Relaxed structures from a DFT study of an ordered monolayer of the phosphonic acid C4H11O3P (R-PO(OH)2 → RPO3H* + ½ H2, R = butyl) on bare TiC(100)

They can include metastable forms, forms that only their symmetry keeps from distorting, and reference structures, such as a clean host or a free molecule. Many lattices were held, and may come from another functional. Learned potentials proposed many of the starting structures, and made any amorphous part.

A slab (28 C, 20 H, 6 O, 2 P and 20 Ti atoms), relaxed in rev-vdW-DF2 with the first 20 atoms held:
76
Lattice="0 11.0156 0 -4.2368 -0.8474 0 0 0 36" pbc="T T F"
Ti -2.118 -0.424 1
C 0 0 1
C -2.542 1.695 1
Ti -0.424 2.118 1
Ti -2.966 3.813 1
C -0.847 4.237 1
C -3.39 5.931 1
Ti -1.271 6.355 1
Ti -3.813 8.05 1
C -1.695 8.474 1
C -2.118 -0.424 3.16
Ti 0 0 3.16
Ti -2.542 1.695 3.16
C -0.424 2.118 3.16
C -2.966 3.813 3.16
Ti -0.847 4.237 3.16
Ti -3.39 5.931 3.16
C -1.271 6.355 3.16
C -3.813 8.05 3.16
Ti -1.695 8.474 3.16
Ti -2.118 -0.422 5.298
C 0 0.001 5.297
C -2.539 1.706 5.295
Ti -0.431 2.139 5.321
Ti -2.961 3.81 5.348
C -0.851 4.234 5.319
C -3.387 5.935 5.314
Ti -1.275 6.357 5.344
Ti -3.806 8.028 5.322
C -1.697 8.462 5.298
Ti -4.236 -0.845 7.366
C -0.385 2.079 7.434
C -3.845 8.099 7.44
C -2.117 10.589 7.439
Ti -2.536 1.666 7.54
C -2.99 3.836 7.468
C -1.247 6.329 7.456
Ti -1.7 8.501 7.522
Ti -0.842 4.245 7.559
Ti -3.395 5.924 7.572
O -2.34 1.787 9.536
O -3.298 6.238 9.585
O -1.82 8.354 9.577
O -0.936 3.964 9.654
P -1.8 2.923 10.411
P -2.791 7.444 10.379
H -0.623 8.953 10.356
H -3.852 3.598 10.523
O -4.004 8.337 10.872
O -3.026 3.641 11.112
H -4.154 0.971 11.227
H -1.118 6.239 11.441
C -0.824 2.198 11.732
H -1.914 0.324 11.78
C -1.887 6.925 11.84
H -1.347 7.81 12.218
H -0.497 3.002 12.414
C -1.52 1.067 12.498
H -3.3 5.447 12.548
H -3.949 10.136 12.88
C -2.682 6.255 12.963
H -2.387 1.468 13.053
H -3.362 6.99 13.431
C -0.558 0.369 13.463
H -0.99 5.036 13.5
H -1.65 9.501 13.582
C -1.736 5.669 14.015
H -0.135 1.116 14.161
C -1.208 10.252 14.257
H -1.161 6.486 14.488
H -2.978 3.99 14.636
H -2.015 -0.392 14.909
H -0.47 9.739 14.895
C -2.441 4.841 15.087
H -3.18 5.442 15.643
H -1.721 4.437 15.816

A slab (28 C, 20 H, 6 O, 2 P and 20 Ti atoms), relaxed in rev-vdW-DF2 with the first 20 atoms held:
76
Lattice="0 11.0156 0 -4.2368 -0.8474 0 0 0 36" pbc="T T F"
Ti -2.118 -0.424 1
C 0 0 1
C -2.542 1.695 1
Ti -0.424 2.118 1
Ti -2.966 3.813 1
C -0.847 4.237 1
C -3.39 5.931 1
Ti -1.271 6.355 1
Ti -3.813 8.05 1
C -1.695 8.474 1
C -2.118 -0.424 3.16
Ti 0 0 3.16
Ti -2.542 1.695 3.16
C -0.424 2.118 3.16
C -2.966 3.813 3.16
Ti -0.847 4.237 3.16
Ti -3.39 5.931 3.16
C -1.271 6.355 3.16
C -3.813 8.05 3.16
Ti -1.695 8.474 3.16
C -2.546 1.698 5.309
Ti -0.42 2.124 5.34
Ti -2.964 3.792 5.324
C -0.843 4.229 5.302
C -3.39 5.932 5.299
Ti -1.272 6.356 5.301
Ti -3.814 8.07 5.321
C -1.702 8.481 5.296
C -4.232 10.166 5.314
Ti -2.122 10.585 5.344
C -0.437 2.087 7.448
C -2.958 3.873 7.446
Ti -3.392 5.933 7.37
C -1.27 6.351 7.447
C -3.833 8.001 7.436
C -2.1 -0.395 7.461
Ti -0.008 0.005 7.55
Ti -0.855 4.262 7.537
Ti -1.687 8.447 7.544
Ti -2.533 1.688 7.556
O -2.746 1.925 9.544
O -1.915 8.491 9.549
O -0.691 4.149 9.62
O -4.043 9.97 9.634
P -3.682 2.789 10.391
H -2.03 4.195 10.432
P -2.843 9.359 10.404
H -1.198 10.767 10.487
O -2.899 4.046 10.955
O -1.986 10.51 11.076
H -4.113 7.605 11.283
H -0.72 1.951 11.398
C -4.194 1.795 11.801
C -3.486 8.379 11.763
H -3.309 1.175 12.027
H -1.745 7.118 12.085
H -4.169 9.023 12.345
C -2.435 7.747 12.677
H -1.368 3.921 12.86
C -0.461 3.33 13.073
H -1.827 8.543 13.141
H -3.582 6.03 13.304
H -3.932 3.187 13.447
H -1.486 1.543 13.724
C -3.092 6.902 13.772
C -0.77 2.276 14.144
H -3.898 7.493 14.244
H -4.082 0.859 14.358
H -1.306 5.828 14.426
C -2.117 6.439 14.852
H -2.282 3.381 15.26
C -1.331 2.856 15.44
H -1.652 7.3 15.361
H -2.627 5.833 15.617
H -0.632 3.58 15.89
H -1.519 2.065 16.183

A slab (28 C, 20 H, 6 O, 2 P and 20 Ti atoms), relaxed in rev-vdW-DF2 with the first 20 atoms held:
76
Lattice="5.9315 3.3894 0 -3.3894 5.9315 0 0 0 36" pbc="T T F"
C 0 0 1
Ti -0.424 2.118 1
C 1.695 2.542 1
Ti 3.813 2.966 1
C -0.847 4.237 1
Ti 1.271 4.66 1
C 3.389 5.084 1
Ti -1.271 6.355 1
C 0.847 6.779 1
Ti 2.966 7.202 1
Ti 0 0 3.16
C -0.424 2.118 3.16
Ti 1.695 2.542 3.16
C 3.813 2.966 3.16
Ti -0.847 4.237 3.16
C 1.271 4.66 3.16
Ti 3.389 5.084 3.16
C -1.271 6.355 3.16
Ti 0.847 6.779 3.16
C 2.966 7.202 3.16
Ti -0.404 2.124 5.323
C 1.687 2.54 5.309
Ti 3.819 2.95 5.324
C -0.841 4.24 5.303
Ti 1.251 4.65 5.324
C 3.389 5.081 5.297
C -3.383 5.925 5.302
Ti -1.273 6.353 5.34
C 0.842 6.787 5.304
Ti 2.961 7.223 5.32
C -0.442 2.086 7.434
Ti 3.39 5.085 7.363
C 2.986 7.17 7.425
C 3.79 2.995 7.451
C 1.287 4.69 7.458
C -1.264 6.36 7.475
Ti 0.852 6.771 7.519
Ti 0.004 0.017 7.565
Ti 1.704 2.546 7.557
Ti -0.869 4.221 7.563
O 1.51 2.713 9.634
O -0.771 3.934 9.576
O 1.015 7.017 9.569
O 2.521 9.113 9.589
H 1.079 5.717 10.295
H 2.896 2.98 10.394
P 0.471 3.582 10.397
P 1.577 8.216 10.383
O 3.75 3.13 10.934
O 1.178 4.891 10.901
H 3.13 6.807 11.454
H -0.484 1.805 11.612
C 2.355 7.495 11.835
C 0.008 2.745 11.918
H 1.572 6.864 12.291
H 1.934 1.878 12.442
H -0.762 3.384 12.38
H -2.098 5.553 12.472
C 1.14 2.474 12.926
H 2.299 4.308 12.853
C 2.925 8.459 12.873
H 5.587 3.335 13.072
C 1.767 3.7 13.598
H 0.717 1.832 13.718
H 0.965 4.341 14.014
H 3.903 6.882 14
C 3.238 7.743 14.193
H 3.532 2.641 14.308
H 2.302 7.309 14.592
C 2.735 3.291 14.709
H -1.126 5.718 14.861
H 3.219 4.169 15.166
C -2.06 5.27 15.238
H 2.223 2.732 15.51
H -2.74 6.095 15.506
H -1.821 4.721 16.162

A slab (28 C, 20 H, 6 O, 2 P and 20 Ti atoms), relaxed in rev-vdW-DF2 with the first 20 atoms held:
76
Lattice="0 11.0156 0 -4.2368 -0.8474 0 0 0 36" pbc="T T F"
Ti -2.118 -0.424 1
C 0 0 1
C -2.542 1.695 1
Ti -0.424 2.118 1
Ti -2.966 3.813 1
C -0.847 4.237 1
C -3.39 5.931 1
Ti -1.271 6.355 1
Ti -3.813 8.05 1
C -1.695 8.474 1
C -2.118 -0.424 3.16
Ti 0 0 3.16
Ti -2.542 1.695 3.16
C -0.424 2.118 3.16
C -2.966 3.813 3.16
Ti -0.847 4.237 3.16
Ti -3.39 5.931 3.16
C -1.271 6.355 3.16
C -3.813 8.05 3.16
Ti -1.695 8.474 3.16
Ti -2.117 -0.423 5.333
C -2.548 1.701 5.31
Ti -0.421 2.129 5.346
Ti -2.965 3.792 5.33
C -0.842 4.228 5.305
C -3.388 5.93 5.304
Ti -1.268 6.35 5.305
Ti -3.82 8.066 5.314
C -1.692 8.481 5.292
C -0.003 11.014 5.312
C -2.139 -0.411 7.441
C -2.952 3.875 7.448
Ti -3.382 5.935 7.381
C -3.786 8.02 7.433
Ti -0.005 -0.002 7.534
C -0.439 2.071 7.459
C -1.271 6.36 7.458
Ti -1.693 8.461 7.495
Ti -2.538 1.681 7.563
Ti -0.854 4.265 7.583
O -2.729 1.885 9.534
O -0.625 4.145 9.594
O -1.594 8.623 9.557
O -0.131 10.702 9.682
H -2.668 7.912 10.167
H -0.421 1.144 10.387
P -3.912 2.377 10.38
P -0.521 9.38 10.369
O -3.552 7.539 10.56
O -0.414 1.959 10.98
H -2.168 4.826 11.333
H -3.855 5.243 11.625
H -3.007 -0.477 11.87
C -3.407 3.14 11.929
C -3.027 4.613 11.994
C -1.066 9.574 12.08
H -1.697 0.608 12.308
H -2.571 2.515 12.284
H -1.413 8.561 12.349
C -2.101 -0.4 12.49
H -0.017 3.792 12.613
H -0.135 9.729 12.651
H -1.357 6.627 13.035
H -3.047 7.107 13.31
C -2.691 4.969 13.448
C -2.255 6.416 13.638
H -1.892 4.291 13.807
H -0.058 1.467 13.866
C -2.457 10.462 13.974
H -3.57 4.756 14.084
H -2.914 9.468 14.14
C -3.391 0.539 14.493
H -2.895 1.523 14.481
H -1.524 10.46 14.57
H -2.015 6.641 14.69
H -3.709 0.337 15.528

A slab (16 C, 10 H, 3 O, 1 P and 12 Ti atoms), relaxed in rev-vdW-DF2 with the first 12 atoms held:
42
Lattice="-3.3894 5.9315 0 -4.2368 -0.8474 0 0 0 36" pbc="T T F"
Ti -2.118 -0.424 1
C 0 0 1
Ti -4.66 1.271 1
C -2.542 1.695 1
C -5.084 3.389 1
Ti -2.966 3.813 1
C -2.118 -0.424 3.16
Ti 0 0 3.16
C -4.66 1.271 3.16
Ti -2.542 1.695 3.16
Ti -5.084 3.389 3.16
C -2.966 3.813 3.16
C -4.234 -0.838 5.305
Ti -2.126 -0.405 5.327
Ti -4.655 1.255 5.329
C -2.544 1.687 5.305
C -5.084 3.387 5.306
Ti -2.965 3.81 5.305
Ti -5.084 3.387 7.379
C -4.69 1.309 7.453
C -2.966 3.812 7.47
C -5.478 5.469 7.454
Ti -3.386 5.909 7.524
Ti -2.545 1.717 7.569
O -4.131 -0.65 9.582
O -2.683 1.466 9.593
H -4.432 5.528 10.293
P -3.129 0.229 10.378
O -5.297 5.249 10.783
H -5.643 1.756 11.262
H -4.255 2.801 11.551
C -4.793 1.922 11.946
C -3.86 0.706 11.955
H -4.376 -0.188 12.352
H -3.005 0.894 12.627
H -2.836 4.175 12.768
H -5.669 4.34 13.157
C -5.297 2.21 13.365
C -6.211 3.429 13.45
H -1.588 2.163 13.749
H -4.428 2.353 14.034
H -6.601 3.57 14.471

A slab (16 C, 10 H, 3 O, 1 P and 12 Ti atoms), relaxed in rev-vdW-DF2 with the first 12 atoms held:
42
Lattice="-3.3894 5.9315 0 -4.2368 -0.8474 0 0 0 36" pbc="T T F"
Ti -2.118 -0.424 1
C 0 0 1
Ti -4.66 1.271 1
C -2.542 1.695 1
C -5.084 3.389 1
Ti -2.966 3.813 1
C -2.118 -0.424 3.16
Ti 0 0 3.16
C -4.66 1.271 3.16
Ti -2.542 1.695 3.16
Ti -5.084 3.389 3.16
C -2.966 3.813 3.16
Ti -2.118 -0.424 5.304
C 0 0 5.304
Ti -4.668 1.289 5.328
C -2.54 1.704 5.302
C -5.086 3.38 5.309
Ti -2.959 3.795 5.33
Ti -4.237 -0.845 7.373
C -4.629 1.234 7.449
Ti -5.087 3.412 7.547
C -2.994 3.856 7.462
C -5.506 5.506 7.466
Ti -2.539 1.669 7.552
O -2.403 1.892 9.552
O -5.187 3.191 9.631
P -1.863 3.048 10.399
H -3.926 3.706 10.486
O -3.076 3.853 11.03
H -4.207 1.165 11.255
H -1.943 0.443 11.698
C -5.142 1.494 11.745
C -1.567 1.155 12.455
H -4.869 2.295 12.453
H -3.958 -0.75 12.769
H -2.441 1.501 13.033
H -4.996 4.441 13.34
C -0.582 0.429 13.373
H -4.425 0.291 14.125
C -4.584 5.15 14.076
H -3.829 4.613 14.672
H -5.403 5.444 14.752

A slab (16 C, 10 H, 3 O, 1 P and 12 Ti atoms), relaxed in rev-vdW-DF2 with the first 12 atoms held:
42
Lattice="-3.3894 5.9315 0 -4.2368 -0.8474 0 0 0 36" pbc="T T F"
Ti -2.118 -0.424 1
C 0 0 1
Ti -4.66 1.271 1
C -2.542 1.695 1
C -5.084 3.389 1
Ti -2.966 3.813 1
C -2.118 -0.424 3.16
Ti 0 0 3.16
C -4.66 1.271 3.16
Ti -2.542 1.695 3.16
Ti -5.084 3.389 3.16
C -2.966 3.813 3.16
C -4.235 -0.839 5.304
Ti -2.125 -0.407 5.329
Ti -4.654 1.252 5.328
C -2.545 1.686 5.306
C -5.084 3.391 5.305
Ti -2.966 3.816 5.304
Ti -5.084 3.391 7.377
C -4.69 1.31 7.457
Ti -2.545 1.718 7.531
C -2.965 3.814 7.467
C -5.478 5.472 7.451
Ti -3.385 5.907 7.565
O -4.095 -0.628 9.585
O -2.652 1.509 9.598
H -1.468 2.082 10.344
P -3.625 0.591 10.382
O -4.846 1.47 10.858
H -1.812 -0.328 11.593
C -2.815 0.028 11.891
H -6.768 5.068 12.224
H -2.23 1.98 12.647
C -2.74 1.073 13.012
H -3.763 1.379 13.292
H -0.991 0.215 13.952
C -2.003 0.55 14.247
H -2.521 -0.348 14.633
H -5.614 1.657 14.98
C -1.9 1.605 15.347
H -2.899 1.92 15.689
H -1.347 1.229 16.222

A slab (36 C, 20 H, 6 O, 2 P and 28 Ti atoms), relaxed in rev-vdW-DF2 with the first 28 atoms held:
92
Lattice="-5.9315 7.6262 0 -5.9315 -3.3894 0 0 0 36" pbc="T T F"
Ti -6.355 -1.271 1
C -4.237 -0.847 1
Ti -2.118 -0.424 1
C 0 0 1
C -6.779 0.847 1
Ti -4.66 1.271 1
C -2.542 1.695 1
C -9.321 2.542 1
Ti -7.202 2.966 1
C -5.084 3.389 1
Ti -2.966 3.813 1
Ti -9.745 4.66 1
C -7.626 5.084 1
Ti -5.508 5.508 1
C -6.355 -1.271 3.16
Ti -4.237 -0.847 3.16
C -2.118 -0.424 3.16
Ti 0 0 3.16
Ti -6.779 0.847 3.16
C -4.66 1.271 3.16
Ti -2.542 1.695 3.16
Ti -9.321 2.542 3.16
C -7.203 2.966 3.16
Ti -5.084 3.389 3.16
C -2.966 3.813 3.16
C -9.745 4.661 3.16
Ti -7.626 5.084 3.16
C -5.508 5.508 3.16
Ti -6.378 -1.257 5.317
C -4.231 -0.844 5.307
Ti -2.12 -0.427 5.312
C -0.005 -0.001 5.3
C -6.781 0.843 5.313
Ti -4.666 1.286 5.33
C -2.544 1.702 5.305
C -9.316 2.544 5.304
Ti -7.186 2.973 5.335
C -5.092 3.385 5.318
Ti -2.957 3.792 5.331
Ti -9.726 4.663 5.295
C -7.622 5.08 5.303
Ti -5.522 5.492 5.314
C -6.307 -1.294 7.446
Ti -4.246 -0.853 7.383
Ti -9.326 2.545 7.373
Ti -11.845 4.238 7.373
C -5.48 5.546 7.44
C -2.121 -0.429 7.463
Ti -6.785 0.85 7.55
C -4.657 1.256 7.485
C -7.227 2.944 7.476
Ti -5.073 3.404 7.548
C -2.998 3.835 7.461
C -9.756 4.664 7.478
Ti -2.546 1.659 7.559
Ti -7.635 5.102 7.575
O -6.964 0.627 9.636
O -2.323 1.773 9.554
O -5.259 3.609 9.635
O -7.391 5.07 9.591
P -7.783 -0.441 10.409
H -7.211 2.03 10.371
P -6.513 4.116 10.404
H -3.931 3.623 10.495
H -10.453 2.765 10.776
O -7.354 2.88 10.912
O -3.097 3.645 11.089
H -5.94 -1.594 11.278
H -5.912 7.036 11.428
H -5.232 1.32 11.499
C -5.183 6.239 11.659
C -6.79 -1.079 11.76
H -9.196 4.806 11.815
C -5.94 4.925 11.901
H -4.246 -0.008 12.099
H -1.481 1.527 12.228
C -5.035 0.709 12.395
H -5.286 4.193 12.407
H -6.811 5.083 12.557
C -6.295 -0.061 12.801
C -9.675 4.63 12.792
H -4.526 -2.236 12.926
C -10.258 3.221 12.874
H -7.103 0.652 13.046
H -9.443 2.48 12.951
H -3.67 2.2 13.232
C -4.532 1.59 13.539
H -8.922 4.796 13.58
H -6.084 -0.61 13.737
H -10.865 3.123 13.794
H -5.324 2.278 13.88
H -4.233 0.979 14.407

A slab (36 C, 20 H, 6 O, 2 P and 28 Ti atoms), relaxed in rev-vdW-DF2 with the first 28 atoms held:
92
Lattice="-5.9315 7.6262 0 -5.9315 -3.3894 0 0 0 36" pbc="T T F"
Ti -6.355 -1.271 1
C -4.237 -0.847 1
Ti -2.118 -0.424 1
C 0 0 1
C -6.779 0.847 1
Ti -4.66 1.271 1
C -2.542 1.695 1
C -9.321 2.542 1
Ti -7.202 2.966 1
C -5.084 3.389 1
Ti -2.966 3.813 1
Ti -9.745 4.66 1
C -7.626 5.084 1
Ti -5.508 5.508 1
C -6.355 -1.271 3.16
Ti -4.237 -0.847 3.16
C -2.118 -0.424 3.16
Ti 0 0 3.16
Ti -6.779 0.847 3.16
C -4.66 1.271 3.16
Ti -2.542 1.695 3.16
Ti -9.321 2.542 3.16
C -7.203 2.966 3.16
Ti -5.084 3.389 3.16
C -2.966 3.813 3.16
C -9.745 4.661 3.16
Ti -7.626 5.084 3.16
C -5.508 5.508 3.16
Ti -6.343 -1.247 5.317
C -4.236 -0.847 5.309
Ti -2.133 -0.446 5.315
Ti -8.895 0.422 5.309
C -6.77 0.844 5.307
Ti -4.677 1.263 5.336
C -2.547 1.697 5.305
C -9.317 2.54 5.301
Ti -7.185 2.969 5.331
C -5.093 3.393 5.312
Ti -9.734 4.682 5.311
C -7.626 5.085 5.312
Ti -5.521 5.489 5.316
C -5.931 7.625 5.298
C -6.38 -1.312 7.441
Ti -0.005 0.006 7.362
Ti -2.534 1.684 7.379
Ti -9.32 2.551 7.364
C -2.107 -0.408 7.478
C -4.629 1.303 7.468
C -7.235 2.945 7.458
Ti -5.058 3.385 7.538
C -2.968 3.815 7.47
C -9.75 4.644 7.485
C -5.478 5.55 7.465
Ti -4.235 -0.849 7.589
Ti -6.81 0.849 7.578
Ti -7.63 5.078 7.577
O -4.452 -0.765 9.573
O -6.619 0.638 9.588
O -5.271 3.554 9.625
O -7.414 4.985 9.603
H -4.931 6.32 9.812
P -5.39 0.15 10.377
H -4.798 2.258 10.408
P -6.14 4.607 10.356
H -6.559 -2.488 10.67
O -5.248 5.913 10.655
O -4.596 1.409 10.932
H -7.585 2.268 11.191
H -1.94 1.911 11.293
C -6.885 -1.902 11.551
H -2.278 -0.936 11.687
H -8.648 3.583 11.706
C -5.893 -0.769 11.838
C -7.73 3.032 11.977
C -6.539 4 11.997
H -4.963 -1.173 12.275
H -5.635 3.5 12.384
H -8.927 0.587 12.523
C -2.277 -0.391 12.646
H -6.315 -0.059 12.569
H -6.742 4.869 12.644
H -3.21 0.19 12.692
C -1.08 0.551 12.757
H -0.14 -0.022 12.859
H -4.087 5.245 13.118
C -9.066 1.341 13.317
C -7.912 2.341 13.329
H -2.295 -1.125 13.469
H -6.969 1.832 13.603
H -1.177 1.157 13.677
H -8.083 3.103 14.113
H -9.157 0.81 14.278

A slab (36 C, 20 H, 6 O, 2 P and 28 Ti atoms), relaxed in rev-vdW-DF2 with the first 28 atoms held:
92
Lattice="-5.9315 7.6262 0 -5.9315 -3.3894 0 0 0 36" pbc="T T F"
Ti -6.355 -1.271 1
C -4.237 -0.847 1
Ti -2.118 -0.424 1
C 0 0 1
C -6.779 0.847 1
Ti -4.66 1.271 1
C -2.542 1.695 1
C -9.321 2.542 1
Ti -7.202 2.966 1
C -5.084 3.389 1
Ti -2.966 3.813 1
Ti -9.745 4.66 1
C -7.626 5.084 1
Ti -5.508 5.508 1
C -6.355 -1.271 3.16
Ti -4.237 -0.847 3.16
C -2.118 -0.424 3.16
Ti 0 0 3.16
Ti -6.779 0.847 3.16
C -4.66 1.271 3.16
Ti -2.542 1.695 3.16
Ti -9.321 2.542 3.16
C -7.203 2.966 3.16
Ti -5.084 3.389 3.16
C -2.966 3.813 3.16
C -9.745 4.661 3.16
Ti -7.626 5.084 3.16
C -5.508 5.508 3.16
Ti -6.343 -1.248 5.318
C -4.237 -0.847 5.311
Ti -2.133 -0.446 5.316
C 0 -0.001 5.3
Ti -8.894 0.422 5.308
C -6.769 0.844 5.305
Ti -4.677 1.261 5.335
C -2.546 1.696 5.305
C -9.318 2.54 5.3
Ti -7.186 2.97 5.329
C -5.093 3.392 5.31
Ti -9.735 4.683 5.313
C -7.627 5.086 5.313
Ti -5.521 5.49 5.317
C -6.381 -1.309 7.444
Ti -0.005 0.005 7.366
Ti -2.534 1.683 7.378
Ti -9.321 2.55 7.363
C -2.109 -0.41 7.484
C -8.898 0.426 7.468
C -4.623 1.299 7.465
C -7.236 2.946 7.45
Ti -5.057 3.386 7.529
C -9.751 4.644 7.487
C -5.48 5.55 7.466
Ti -4.238 -0.85 7.597
Ti -6.809 0.852 7.573
Ti -7.632 5.078 7.577
O -4.476 -0.788 9.599
O -6.587 0.702 9.57
O -5.264 3.543 9.604
O -7.421 4.954 9.606
H -4.952 6.29 9.852
P -5.373 0.193 10.37
H -4.731 2.28 10.364
P -6.152 4.563 10.357
H -1.47 1.594 10.712
O -5.266 5.866 10.687
O -4.511 1.427 10.876
H -7.743 2.243 11.248
H -6.022 -2.697 11.362
C -6.746 -1.898 11.598
H -2.669 -0.532 11.713
H -8.677 3.676 11.701
C -5.991 -0.591 11.862
C -7.815 3.052 11.999
C -6.539 3.904 11.983
H -6.657 0.155 12.331
H -5.667 3.31 12.306
H -5.145 -0.751 12.552
C -2.181 -0.351 12.685
H -3.331 4.168 12.702
H -6.633 4.749 12.681
C -1.674 1.084 12.799
H -7.265 6.579 12.761
H -2.525 1.783 12.881
H -10.206 2.189 13.221
C -9.311 1.59 13.447
C -8.055 2.457 13.388
H -2.893 -0.598 13.489
H -1.083 1.195 13.728
H -7.17 1.863 13.687
H -8.13 3.277 14.127
H -9.443 1.132 14.44

A slab (36 C, 20 H, 6 O, 2 P and 28 Ti atoms), relaxed in rev-vdW-DF2 with the first 28 atoms held:
92
Lattice="-5.9315 7.6262 0 -5.9315 -3.3894 0 0 0 36" pbc="T T F"
Ti -6.355 -1.271 1
C -4.237 -0.847 1
Ti -2.118 -0.424 1
C 0 0 1
C -6.779 0.847 1
Ti -4.66 1.271 1
C -2.542 1.695 1
C -9.321 2.542 1
Ti -7.202 2.966 1
C -5.084 3.389 1
Ti -2.966 3.813 1
Ti -9.745 4.66 1
C -7.626 5.084 1
Ti -5.508 5.508 1
C -6.355 -1.271 3.16
Ti -4.237 -0.847 3.16
C -2.118 -0.424 3.16
Ti 0 0 3.16
Ti -6.779 0.847 3.16
C -4.66 1.271 3.16
Ti -2.542 1.695 3.16
Ti -9.321 2.542 3.16
C -7.203 2.966 3.16
Ti -5.084 3.389 3.16
C -2.966 3.813 3.16
C -9.745 4.661 3.16
Ti -7.626 5.084 3.16
C -5.508 5.508 3.16
Ti -6.379 -1.271 5.334
C -4.237 -0.84 5.301
Ti -2.11 -0.404 5.312
Ti -8.874 0.42 5.337
C -6.788 0.846 5.31
Ti -4.66 1.273 5.314
C -2.534 1.698 5.306
C -9.321 2.547 5.314
Ti -7.21 2.943 5.314
C -5.083 3.381 5.305
Ti -9.754 4.639 5.313
C -7.627 5.083 5.299
Ti -5.499 5.53 5.312
C -5.931 7.622 5.309
C -6.307 -1.284 7.444
Ti -4.232 -0.854 7.365
Ti -5.096 3.4 7.379
Ti -7.622 5.083 7.367
C -5.527 5.472 7.446
C -2.131 -0.444 7.48
C -4.66 1.271 7.473
Ti -9.32 2.531 7.534
C -7.192 2.982 7.486
C -3.007 3.834 7.468
C -9.719 4.699 7.469
Ti -0.008 0.011 7.556
Ti -6.747 0.844 7.596
Ti -2.569 1.689 7.588
O -6.848 0.592 9.605
O -2.389 1.859 9.559
O -9.548 2.686 9.626
O -11.71 4.095 9.597
H -9.28 5.462 10.032
P -7.795 -0.341 10.38
H -9.198 1.342 10.397
P -10.469 3.675 10.375
H -5.657 4.57 10.792
O -9.617 4.97 10.817
O -3.079 3.896 10.944
H -6.968 5.493 11.538
H -6.033 -1.398 11.576
H -6.451 2.38 11.696
C -5.944 5.119 11.71
H -1.925 0.386 11.847
C -7.026 -1.009 11.86
C -4.993 6.309 11.935
H -9.99 2.58 12.414
H -7.844 3.199 12.426
C -1.967 1.282 12.491
H -3.027 1.599 12.498
H -6.871 -0.167 12.556
C -6.796 2.908 12.6
H -11.372 3.685 12.589
C -5.928 4.133 12.879
H -4.884 3.817 13.053
H -6.778 2.198 13.443
H -6.266 4.644 13.8
H -2.195 -1.154 13.861
C -1.555 0.932 13.921
H -6.403 -2.68 13.957
C -2.349 -0.251 14.476
H -3.43 -0.033 14.471
H -1.697 1.818 14.567
H -2.057 -0.491 15.51
